According to HSE06, V_N defect in the interface region of Al2O3 on Al0.25Ga0.75N(0001) (6.1 Å into the Al0.25Ga0.75N from interface 2, the N face, (000-1), of Al0.25Ga0.75N against Al2O3, total charge +1, reaction: the N vacancy + H2 → 2 H on its cations) (remark: one path at one site in one model; the H2 is bound to the site; the start is hardly a minimum; not checked against measurements) has a reaction energy (negative = exothermic) of -1.81 eV.
According to HSE06, Ge dangling bond with two Ge and one O back bonds near the Ge(001)/HfO2 interface (0.4 Å into the Ge from interface 2, the lower (001) face of Ge against HfO2, total charge 0, reaction: Ge-H → bare Ge + H in a nearby bond) (remark: one path at one site in one model; not checked against measurements) has a reaction energy (negative = exothermic) of 1.22 eV.
At the r²SCAN level, a Si dangling bond (backed by three Si, a centre of the Pb family) near the interface of SiO2 layer on Si0.75Ge0.25(110) strained to match silicon in-plane (0.7 Å into the Si0.75Ge0.25 from interface 2, total charge -1, reaction: Si-H + H in a bond of the channel → bare Si + H2) (remark: one path at one site in one model; the bonds that change differ from those named; the same calculation in HSE06 missed its lab check) shows a reaction energy (negative = exothermic) of -0.19 eV.
At the HISS level, an O vacancy near the interface of HfO2/SiO2 on Si(110) (0.5 Å into the amorphous SiO2 from interface 1, the upper (110) face of Si against SiO2, total charge 0, reaction: Si-Si + H2O → Si-OH + H-Si) (remark: one path at one site in one model; not checked against measurements) shows a reaction energy (negative = exothermic) of -0.73 eV.
According to HSE06, an intact Ga–O bond near the interface of amorphous SiO2 on a β-Ga2O3(-201) substrate (0.0 Å into the β-Ga2O3 from interface 1, total charge 0, reaction: Ga-O + NH3 → Ga-NH2 + H-O) (remark: one path at one site in one model; an end point may not be fully relaxed; the path dips below its start; not checked against measurements) has a reaction energy (negative = exothermic) of 0.45 eV.
At the RPBE level, a pristine Si-O bond near the interface of nitrided SiO2 on the Si(001) substrate (0.9 Å into the amorphous SiO2 from interface 1, total charge 0, reaction: among the atoms of Si-O + H2O, a step that breaks O-H and forms Si-O and O-H) (remark: one path at one site in one model; the reactants have a lower arrangement; not checked against measurements) shows a reaction energy (negative = exothermic) of 1.63 eV.
According to r2SCAN+rVV10, a Si dangling bond (backed by two Si and one Ge, a model of the Pb1 centre) near the interface of SiO2 layer on Si0.5Ge0.5(001) strained to match silicon in-plane (1.0 Å into the Si0.5Ge0.5 from interface 1, total charge 0, reaction: Si• + HCl → Si-Cl + H) (remark: one path at one site in one model; not checked against measurements) has a reaction energy (negative = exothermic) of 1.31 eV.
According to HISS, a Ga dangling bond (backed by three N) near the interface of SiO2 on the polar faces of GaN (0.7 Å into the GaN from interface 1, the Ga face, (0001), of GaN against SiO2, total charge 0, reaction: Ga-H → bare Ga + H on a nearby anion) (remark: one path at one site in one model; not checked against measurements) has a reaction energy (negative = exothermic) of 2.05 eV.
According to HSE06, an O vacancy near the o-HfO2(100)/a-SiO2 interface (5.0 Å into the amorphous SiO2 from interface 1, total charge 0, reaction: Si-Si + a free H atom → Si• + H-Si, or a bridge of H) (remark: one path at one site in one model; an end point may not be fully relaxed; may include a change elsewhere in the stack; the path dips below its end; not checked against measurements) has a reaction energy (negative = exothermic) of -1.27 eV.
According to HISS, a Si dangling bond (backed by three Si) near the interface of HfO2 on Si(001) (0.6 Å into the Si from interface 1, the upper (001) face of Si against HfO2, total charge 0, reaction: Si-H + H′2 → Si-H′ + HH′) (remark: one path at one site in one model; an end point may not be fully relaxed; the same calculation in HSE06 missed its lab check) has a reaction energy (negative = exothermic) of 0.11 eV.
According to r2SCAN+rVV10, a Ge dangling bond (backed by two Ge and one O) near the interface of GeO2 on Ge(001) (0.9 Å into the Ge from interface 1, total charge 0, reaction: among the atoms of Ge-H + HCl, a step that breaks Ge-H and O-H and forms Ge-Cl and H-H) (remark: one path at one site in one model; the products have a lower arrangement; not checked against measurements) has a reaction energy (negative = exothermic) of 0.99 eV.
According to r²SCAN, a threefold As with two Ga and one As neighbour, carrying a dangling bond, near the interface of Al2O3 on As-terminated GaAs(001) (1.6 Å into the GaAs from interface 2, the lower As-terminated (001) face of GaAs against Al2O3, total charge 0, reaction: As-H + H′2 → As-H′ + HH′) (remark: one path at one site in one model; an end point may not be fully relaxed; the path dips below its end; not checked against measurements) has a reaction energy (negative = exothermic) of 0.00 eV.
At the r2SCAN+rVV10 level, an As dangling bond (back-bonds to one As, one Ga and one In) near Al2O3 on In0.5Ga0.5As(001) with an As-terminated surface (1.3 Å into the In0.5Ga0.5As from interface 1, the upper As-terminated (001) face of In0.5Ga0.5As against Al2O3, total charge 0, reaction: among the atoms of As• + HCl, a step that breaks Al-O and Cl-H and forms As-H, Al-Cl, O-Al, O-Al, Al-O and Al-Cl) (remark: one path at one site in one model; may include a change elsewhere in the stack; the start is hardly a minimum; not checked against measurements) shows a reaction energy (negative = exothermic) of -2.09 eV.
According to RPBE, the polar-face SiO2/4H-SiC interface with a C adatom dangling bond over a second-layer C, backed by three Si (0.5 Å into the amorphous SiO2 from interface 1, the Si face, (0001), of 4H-SiC against SiO2, total charge 0, reaction: C• + HF → C-F + H) (remark: one path at one site in one model; the released atom ends up bonded, not free; an end point may not be fully relaxed; the path dips below its start; not checked against measurements) has a reaction energy (negative = exothermic) of -0.11 eV.
According to r2SCAN+rVV10, intact Si–O bond near the amorphous Al2O3/amorphous SiO2 interface (0.4 Å into the amorphous Al2O3 from interface 1, total charge 0, reaction: among the atoms of Si-O + a free H atom, a step that breaks Al-O, Al-O and Al-O and forms Al-O and O-H) (remark: one path at one site in one model; not checked against measurements) has a reaction energy (negative = exothermic) of 1.24 eV.
According to RPBE, a singly coordinated O bonded to one Hf near the a-HfO2/monolayer MoS2 interface (1.4 Å into the amorphous HfO2 from interface 1, total charge 0, reaction: O-H + H′2 → O-H′ + HH′) (remark: one path at one site in one model; not checked against measurements) has a reaction energy (negative = exothermic) of 0.00 eV.